Computed values

| compound | space group | system | method | result |
|---|---|---|---|---|
| tantalum disilicide (TaSi2) | P4/nmm | - | HISS | density of states N(E) averaged over approximately EF ± 0.2 eV 0.249 states/eV per atom |
| Cu3Sr2Ge | R-3m | - | HISS | density of states N(E) averaged over approximately EF ± 0.2 eV 0.386 states/eV per atom |
| AlCu2Rh | F-43m | - | r²SCAN | density of states N(E) averaged over approximately EF ± 0.2 eV 0.413 states/eV per atom; Fermi velocity averaged over the Fermi surface 6.818 10⁵ m/s; directionally averaged bare plasma frequency 6.894 eV; directionally averaged resistivity–mean free path product 8.271 10⁻¹⁶ Ω m² |
| CrRb2Br4 | I4/mmm | using the Rb2CrCl4 cell parameters | GGA-PBEsol | density of states N(E) averaged over approximately EF ± 0.2 eV 0.130 states/eV per atom; spin polarisation near the Fermi level 99.95 %; maximum spin magnetic moment on a single atom 3.521 Bohr magnetons |